{"formula": "Hf4ZrC5", "sg": "I4/m", "case": "(100) surface, 14.6 Å film", "xc": "HISS", "vacuum work function [eV]": 4.0}
{"formula": "CoPt4", "case": "(10-11) slab, ~7 Å thick ({733} of the parent cubic lattice), outermost Pt replaced by Ir", "xc": "LDA", "vacuum work function [eV]": 5.9}